DFT results

| Compound | Symmetry | Case | Method | Remark | Result |
|---|---|---|---|---|---|
| titanium molybdenum silicide (TiMoSi2) | P21/m | uniaxial [001] strain of -1.2% | DFT-PBE | - | mean density of states in a window of roughly ±0.2 eV centred on EF 0.487 states/eV per atom |
| zirconium aluminum nitride (Zr2AlN) | P63/mmc | biaxial ε∥ = +2%, (0001) plane | revPBE | - | mean density of states in a window of roughly ±0.2 eV centred on EF 0.398 states/eV per atom |
| B1 SiC | - | - | DFT (LDA) | - | mean density of states in a window of roughly ±0.2 eV centred on EF 0.163 states/eV per atom; Fermi-surface average of vF 4.953 10⁵ m/s |
| GaGeSbSe4 | I-4m2 | P = 6 GPa | DFT (r2SCAN) | - | mean density of states in a window of roughly ±0.2 eV centred on EF 0.236 states/eV per atom |
| HfSTe | - | nanosheet, ε_biax = +0.5% in plane | DFT (LDA) | doubtful | mean density of states in a window of roughly ±0.2 eV centred on EF 0.255 states/eV per atom |
| barium scandium indium silicide (BaScInSi2) | Cmmm | biaxial ε∥ = +2.4%, (001) plane | DFT (r2SCAN) | - | mean density of states in a window of roughly ±0.2 eV centred on EF 0.414 states/eV per atom |
| zirconium titanium silicide (ZrTiSi2) | Pmn21 | biaxial ε∥ = -0.5%, (001) plane | DFT-PBE | - | mean density of states in a window of roughly ±0.2 eV centred on EF 0.300 states/eV per atom; strain-induced change in total energy 0.879 meV/atom; average in-plane stress (tensile positive) -1.571 GPa |
| lanthanum gold antimonide (La2Au3Sb) | Pmm2 | biaxial ε∥ = +0.5%, (001) plane | DFT-PBEsol | - | mean density of states in a window of roughly ±0.2 eV centred on EF 0.540 states/eV per atom |
| CoCuAl2 intermetallic | P4/mmm | P = 5 GPa | DFT-PBE | - | mean density of states in a window of roughly ±0.2 eV centred on EF 0.381 states/eV per atom; Fermi-surface average of vF 5.539 10⁵ m/s; DOS spin polarization near EF 2.23 %; highest spin magnetic moment among all atomic sites 0.473 μ_B |
| Co2SiGe | P4/mmm | +1% uniaxial strain along [110] | LDA (VWN) | - | mean density of states in a window of roughly ±0.2 eV centred on EF 0.935 states/eV per atom; Fermi-surface average of vF 2.793 10⁵ m/s; DOS spin polarization near EF -45.08 %; highest spin magnetic moment among all atomic sites 0.476 μ_B |
| L21 AlCo2Cr | - | - | DFT-PBE | - | mean density of states in a window of roughly ±0.2 eV centred on EF 0.910 states/eV per atom; Fermi-surface average of vF 1.349 10⁵ m/s; DOS spin polarization near EF 99.59 %; highest spin magnetic moment among all atomic sites 1.444 μ_B |
| MgCu2-type Pt2Y | - | - | rev-vdW-DF2 | - | mean density of states in a window of roughly ±0.2 eV centred on EF 0.572 states/eV per atom |
| HfWAlC | P-6m2 | at 8 GPa | DFT-PBEsol | - | mean density of states in a window of roughly ±0.2 eV centred on EF 0.532 states/eV per atom |
| Ru2NiAl intermetallic | Fm-3m | - | DFT-PBE | - | mean density of states in a window of roughly ±0.2 eV centred on EF 1.123 states/eV per atom; Fermi-surface average of vF 2.741 10⁵ m/s |
| SrHf7 intermetallic | Pmm2 | biaxial ε∥ = +2.25%, (001) plane | DFT-PBE | - | mean density of states in a window of roughly ±0.2 eV centred on EF 0.903 states/eV per atom; strain-induced change in total energy 12.35 meV/atom; average in-plane stress (tensile positive) 3.499 GPa |
| CaGa2Al2 intermetallic | C2/m | at the lattice parameters of SrGa2Al2 | DFT-PBE | doubtful | mean density of states in a window of roughly ±0.2 eV centred on EF 0.257 states/eV per atom |
| manganese mercury telluride (Mn3HgTe4) | P-43m | P = 2 GPa | DFT-PBEsol | doubtful | mean density of states in a window of roughly ±0.2 eV centred on EF 0.401 states/eV per atom; DOS spin polarization near EF -38.16 % |
| strontium titanium niobium oxide (Sr2TiNbO6) | I4/m | - | DFT-PBE | - | mean density of states in a window of roughly ±0.2 eV centred on EF 0.223 states/eV per atom |
| TiRu2Al intermetallic | Fm-3m | at the lattice parameters of TiNi2Al | DFT-PBEsol | - | mean density of states in a window of roughly ±0.2 eV centred on EF 0.796 states/eV per atom; Fermi-surface average of vF 3.752 10⁵ m/s; polycrystalline shear modulus in the Voigt-Reuss-Hill approximation 134.0 GPa; Young's modulus E in the Hill approximation 355.7 GPa; elastic stiffness constant C11 514.7 GPa; elastic stiffness constant C12 258.6 GPa |
| Heusler InAg2Li | - | - | DFT-PBE | - | mean density of states in a window of roughly ±0.2 eV centred on EF 0.289 states/eV per atom; Fermi-surface average of vF 12.15 10⁵ m/s |
| TiAl3-type Ga3Ta | - | at the lattice parameters of TaAl3 | DFT-PBE | - | mean density of states in a window of roughly ±0.2 eV centred on EF 0.220 states/eV per atom; Fermi-surface average of vF 3.628 10⁵ m/s |
| LaAg | Pm-3m | - | DFT-PBE | - | mean density of states in a window of roughly ±0.2 eV centred on EF 1.104 states/eV per atom; Fermi-surface average of vF 4.370 10⁵ m/s |
| Al2NP | P4/mmm | - | DFT-PBE | - | mean density of states in a window of roughly ±0.2 eV centred on EF 0.133 states/eV per atom |
| InB3N4 | Imm2 | P = 3 GPa | r2SCAN+rVV10 | - | mean density of states in a window of roughly ±0.2 eV centred on EF 0.035 states/eV per atom |